Simulation summary

Crystal & Symmetry & Case & Theory & Remark & ΔH$_{f}$ [eV per atom] \\
\hline
Co3Pd & P63/mmc & - & DFT-r2SCAN & - & 0.0 \\
CuAg3Cd2Sn2Se8 & C2 & - & DFT-PBEsol & - & -0.3 \\
Sr$_{2}$AlGeAs & P2$_{1}$/m & - & DFT-r2SCAN & - & -0.8 \\
BeHg$_{3}$S$_{4}$ & I$\bar{4}$2m & - & r2SCAN+D3(BJ) & - & -0.5 \\
ZrTiSnS$_{6}$ & R3 & isolated sheet, 1 layer & PET-OMat-S (machine-learned potential) & doubtful: it includes the strain energy of another functional's geometry & -1.0 \\
ZrNiCuSi2 & I-4m2 & - & SCAN+rVV10 & doubtful: it includes the strain energy of another functional's geometry & -0.7 \\
Pb$_{2}$CdSnTe$_{4}$ & R3m & - & DFT-HSE06 & - & -0.4 \\
Sn$_{4}$Ge$_{3}$C & Cm & - & DFT-r2SCAN & - & 0.3 \\